{"formula": "a shorted capacitor of polar (Pca21) HfO2 (001) between Co-ended CoSi2(001) electrodes", "case": "8 cation planes thick, fluorite-type CoSi2 strained to fit the film, abrupt single-domain model, polarization counted from cubic fluorite", "xc": "r²SCAN+rVV10", "remark": "not checked against measurements", "lower principal strain of the electrode to fit the film (positive if tensile) [%]": -5.6, "higher principal strain of the electrode to fit the film (positive if tensile) [%]": -1.6}
{"formula": "Al3Sc (scandium trialuminide)", "sg": "Pm-3m, cubic", "case": "freestanding (110) thin film (t = 0.72 nm), 5 atomic layers, both faces Al-terminated, with 4.2 H atoms/nm² adsorbed in an ordered layer on the top face, 300 K, current along [1-10]", "xc": "r²SCAN", "remark": "not checked against measurements", "ballistic conductance per width (Fermi level shifted by -0.2 eV) [G₀/nm]": 6.01, "ballistic conductance per width (Fermi level shifted by -0.1 eV) [G₀/nm]": 5.76, "ballistic conductance per width (Fermi level shifted by +0.1 eV) [G₀/nm]": 5.23, "ballistic conductance per width (Fermi level shifted by +0.2 eV) [G₀/nm]": 4.95}
{"formula": "gas-phase reaction HF + SiH(OSiH3)3 → H2 + SiF(OSiH3)3", "case": "second reactant: a molecular model of a hydride; surface modeled: silica", "xc": "PBE0-D3(BJ)//ωB97X-D3(BJ)", "remark": "not checked against measurements", "reaction enthalpy at 298 K [kJ/mol]": -137.8}
{"formula": "alpha-Al2O3", "sg": "R-3c", "case": "interstitial W", "xc": "r²SCAN with HSE06 band edges", "remark": "a lower state may be missing; an unsure finite-size correction; the guest may have taken a host atom's site; such peaks were too low in GaN", "emission peak if radiative (hole capture at charge +2) [eV]": 1.69}
{"formula": "bare Mo(110) surface", "case": "reaction [C4H7O]* + Mo(CO)6 → [C4H7O]Mo(CO)5* + CO at a full inhibitor layer of butanal (bound by butanal → C4H7O* + ½ H2; 5.9 per nm²), 1.54 nm² cell", "xc": "r²SCAN+rVV10", "remark": "not checked against measurements; from a constrained structure, not a true saddle", "transition-state energy (relative to the separated reactants) [eV]": 3.75, "activation barrier (from the adsorbed state) [eV]": 4.26}
{"formula": "gas-phase dissociation Ru(dmbd)(CO)3⁺ → Ru(CO)3 + dmbd⁺", "case": "dmbd: 2,3-dimethylbutadiene", "xc": "ωB97M-V//ωB97X-D3(BJ)", "remark": "not checked against measurements", "dissociation energy at 0 K [eV]": 3.93}
{"formula": "the gas-phase dissociation Ge2H6⁻ → GeH3⁻ + GeH3", "xc": "ωB97M-V//ωB97X-D3(BJ)", "remark": "not checked against measurements; the ion is at best metastable", "dissociation energy at 0 K [eV]": 1.01}
{"formula": "the aqueous reaction H2O2 + SiH3(GeH3) → H2O + SiH3(OGeH3)", "case": "undissociated molecules at 1 mol/L in pure water, no explicit solvent", "xc": "DLPNO-CCSD(T)/CBS//B3LYP-D4 plus ωB97M-V/SMD solvation", "remark": "checked against only a few measurements", "Gibbs energy of reaction at 25 °C [kJ/mol]": -434.1}
{"formula": "the Σ33 (714)[11-2] symmetric tilt grain boundary in CsCl-type NiAl", "xc": "GGA-PBEsol", "remark": "not checked against measurements", "work of separation [J/m²]": 3.18}
{"formula": "defective monoclinic HfO2 (P21/c) containing non-charge-compensated O vacancies, 3.12% of O sites", "case": "clamped to the polar phase's (001) plane at -2% biaxial strain, in its own lowest orientation, Hf32O62 cell", "xc": "r²SCAN+rVV10", "density [g/cm³]": 10.490, "effective polar phonon frequency [cm-1]": 368}
{"formula": "amorphous InGaZnO4", "case": "O atom (bonded to 2 In and 1 Ga; 3.28 Å from the defect) at interstitial H (charge +1; as a hydroxyl; nearest metals Ga at 2.5 Å, Zn at 2.5 Å, Zn at 2.5 Å, Zn at 2.6 Å and Ga at 3.0 Å)", "xc": "r²SCAN", "remark": "not checked against measurements; a learned potential made the glass; without the cell's charged background, about 0.2 eV higher per unit of positive charge; with the core hole its sign may differ", "initial-state O 1s binding-energy shift (relative to its element's mean in the defect-free film) [eV]": 0.28, "initial-state O 1s binding-energy shift (relative to the same atom without the defect) [eV]": 0.03}
{"formula": "gaseous SbFCl", "case": "name: chlorofluoroantimony", "xc": "ωB97M-V//ωB97X-D3(BJ)", "change in the cation's energy on relaxing from the neutral's geometry [eV]": -0.12}
{"formula": "Rh(acac)3 on Rh(111) with 5.1 preadsorbed H atoms per nm²", "case": "1.57 nm² cell, acac: acetylacetonate", "xc": "rev-vdW-DF2", "net Bader charge on the adsorbate [e]": -0.68, "work function change on adsorption [eV]": -1.53, "highest harmonic wavenumber of the adsorbate [cm-1]": 3112}
{"formula": "surface reaction Al(CH3)2Cl* + RhCl(PF3)2* ⟶ Al(CH3)2Cl2* + Rh(PF3)2* on the Al/Rh-terminated RhAl(110) slab", "xc": "rev-vdW-DF2", "remark": "this method missed its lab check; only an estimate, as no saddle converged; further bonds break past the saddle", "activation barrier from the separately adsorbed reactants [eV]": 1.38}
{"formula": "lone tungsten adatom on suspended monolayer 1H-WSe2 with one oxygen dopant replacing an Se atom of the upper face", "xc": "HSE06+rVV10 on r²SCAN+rVV10 geometries", "remark": "the same calculation in r2SCAN+rVV10 missed its lab check; the top is a crossing of two electronic states", "energy relative to the free atom (at the transition state for passing through) [eV]": -0.83, "energy relative to an adatom on the pristine sheet (at the transition state for passing through) [eV]": 0.34}
{"formula": "amorphous Si3N4 with 4.3 NH2 and 4.3 NH per nm²", "case": "etch step (*N)3Si(NH2) + HF(g) → (*N)2SiF(NH2) + *NH (HF breaking the Si-N back bond), at the Si that starts bonded to N at 1.72, N at 1.75, N at 1.77 and N at 1.77 Å, whose 1.77 Å bond breaks, 1.16 nm² cell", "xc": "HSE06-D3(BJ)//r²SCAN+rVV10", "remark": "one patch of a glass that a learned potential made; one site of one small amorphous model; the saddle covers only a later part of the step; the surface is metastable, as it has a lower form", "calculated gap of the thin slab with its surface states (at the transition state) [eV]": 4.56}